Calculated properties

r2SCAN+rVV10 run on KPdS2 in C2/m finished: wavenumber of the strongest IR band = 316 cm⁻¹, maximum IR mode intensity = 276 km/mol per formula unit, summed intensity of all IR-active modes per unit volume = 5.74 km/mol per Å³, relative contribution of the strongest band to the total infrared intensity = 53 %, frequency of the highest optical mode at q = 0 neglecting LO–TO splitting = 410 cm⁻¹
r2SCAN+rVV10 run on rhombohedral Sn2ZnCl6 in R3 (remark: with a line 85% as strong at 144 cm⁻¹) finished: wavenumber of the strongest IR band = 179 cm⁻¹
r2SCAN+D4 run on triclinic dibromogermane in P1 finished: wavenumber of the strongest IR band = 800 cm⁻¹, maximum IR mode intensity = 200 km/mol per formula unit, summed intensity of all IR-active modes per unit volume = 6.40 km/mol per Å³, relative contribution of the strongest band to the total infrared intensity = 26 %, frequency of the highest optical mode at q = 0 neglecting LO–TO splitting = 2203 cm⁻¹
r2SCAN run on rhombohedral CsFeC3N3 in R3m finished: wavenumber of the strongest IR band = 2122 cm⁻¹, maximum IR mode intensity = 1148 km/mol per formula unit, summed intensity of all IR-active modes per unit volume = 13.22 km/mol per Å³, frequency of the highest optical mode at q = 0 neglecting LO–TO splitting = 2174 cm⁻¹